Within RPBE, a Ba$_3$GaO(110) slab [Pm$\bar{3}$m] is found to have an adsorption energy of whole N2 in RPBE of -0.39 eV.